| Formula | Symmetry | Method | Remark | Result |
|---|---|---|---|---|
| film of LaCu2(10-11) [P6/mmm] on AlGaN2(110) [Pmc21] [wurtzite (10-10)], lattice match 2 | - | r2SCAN+rVV10 | this method failed a lab check: work of separation | interface separation energy 2.59 J m-2 |
| film of potassium iodide (100) [Fm-3m] on RbLaO2(0001) [R-3m] | - | r2SCAN+rVV10 | - | interface separation energy 0.112 J m-2; shortest distance across the interface 3.82 angstrom; dipole-induced potential shift at the interface 0.178 eV |
| hexagonal Ta2Ni3P | P63/mmc | a learned potential, on a structure that the potential relaxed and DFT didn't | - | V_MLIP (MLIP-relaxed geometry, not DFT-relaxed) 12.57 Å³ per atom; formation energy from a machine-learning potential on its own relaxed structure without DFT relaxation -0.460 eV per atom; energy relative to competing phases from a machine-learning potential, on a geometry optimized with the potential but not with DFT 155 meV per atom |
| Im-3m Fe(110) on R-3 CaMgC2O6(10-11) | - | r2SCAN+rVV10 | this method failed a lab check: work of separation | interface separation energy 0.567 J m-2 |
| nickel disilicide (111) [Fm-3m] deposited on zinc oxide (0001)A [P63mc] | - | r2SCAN+rVV10 with HSE06 band edges | this method failed a lab check: a barrier's change between two metals on one substrate | Schottky barrier Φ_n -0.237 eV; Schottky barrier Φ_p 2.76 eV |
| R-3m KLaO2(10-14) on Pm-3m CsPbF3(100) | - | r2SCAN+rVV10 with HSE06 band edges | - | valence band step from CsPbF3 to KLaO2 -0.391 eV; conduction band step from CsPbF3 to KLaO2 1.98 eV |
| WC | I41md | r2SCAN | - | energy released upon reaction with solid Ni 0.00 eV per Ni atom; first-stage gravimetric Ni uptake capacity 0.0 % |
| orthorhombic V5CuB6 | Amm2 | r2SCAN | - | ΔE_f -0.73 eV per atom |
| titanium aluminide (101) on an alumina(0001) (corundum type) substrate | - | r2SCAN+rVV10 with HSE06 band edges | - | Schottky barrier Φ_n 4.37 eV |
| film of hafnium ditelluride (0001) [P-3m1] on beryllium telluride (111)A [F-43m], lattice match 3 | - | r2SCAN+rVV10 | - | shortest distance across the interface 2.59 angstrom; dipole-induced potential shift at the interface 0.0473 eV |
| Fm-3m Al(100) on Fm-3m CaS(100), fit 2 | - | r2SCAN+rVV10 with HSE06 band edges | this method failed a lab check: a barrier's change between two metals on one substrate | Schottky barrier Φ_n 1.18 eV; Schottky barrier Φ_p 2.21 eV |
| orthorhombic SrPtIn2 | Cmcm | r2SCAN | - | cell volume per atom 24.6 Å³ per atom |
| film of titanium nitride (100) [Fm-3m] on yttrium disilicide (11-20) [P6/mmm], lattice match 2 | - | r2SCAN+rVV10 | - | interface separation energy 1.01 J m-2; shortest distance across the interface 2.55 angstrom; contact potential difference (CPD) -1.03 eV |
| Mo3Ge/silicon(100) contact | - | r2SCAN | - | interfacial energy per unit area (γ_int) 1.39 J m-2 |
| CdI2 on HfSSe | - | HSE06 with r2SCAN's spin-orbit shift | - | theoretical E_g(HfSSe) 1.41 eV; theoretical E_g(CdI2) 3.12 eV |
| sodium chloride (100) [Fm-3m] grown on barium molybdate (001) [I41/a] | - | r2SCAN+rVV10 with HSE06 band edges | - | valence band step from BaMoO4 to NaCl 0.173 eV; conduction band step from BaMoO4 to NaCl 1.33 eV |
| film of niobium nitride (10-10) [P-6m2] on sodium hydride (100) [Fm-3m] | - | r2SCAN+rVV10 | this method failed a lab check: work of separation | interface separation energy 0.536 J m-2 |
| aluminum phosphide (110) [F-43m] grown on silicon disulfide (010) [Ibam] | - | r2SCAN+rVV10 with HSE06 band edges | - | valence band step from SiS2 to AlP 0.755 eV; conduction band step from SiS2 to AlP -0.856 eV |
| P21/c Pd7Se2(10-1) on P42/mnm MgSb2O6(001) | - | r2SCAN+rVV10 | - | shortest distance across the interface 1.82 angstrom; dipole-induced potential shift at the interface -1.21 eV |
| film of lanthanum monosulfide (100) [Fm-3m] on copper(100) [Fm-3m] | - | r2SCAN+rVV10 | - | interface separation energy 1.73 J m-2; shortest distance across the interface 2.74 angstrom; contact potential difference (CPD) -2.59 eV |
| hexagonal Pt2Si | - | r2SCAN | - | incompressibility 218 GPa |
| film of lead fluoride (111) [Fm-3m] on strontium fluoride (111) [Fm-3m] | - | r2SCAN+rVV10 | - | interface separation energy 0.913 J m-2; shortest distance across the interface 2.50 angstrom; dipole-induced potential shift at the interface 0.718 eV |
| LaPd3(100) [Pm-3m] deposited on magnesium oxide (100) [Fm-3m] | - | r2SCAN+rVV10 with HSE06 band edges | this method failed a lab check: a barrier's change between two metals on one substrate | Schottky barrier Φ_n 3.71 eV; Schottky barrier Φ_p 2.99 eV |
| tetragonal YRe4P2 | P42/mnm | r2SCAN | - | volumetric mass density 13.74 g cm⁻³; cohesion energy 6.50 eV per atom; density of states at the Fermi level 0.40 per eV per atom |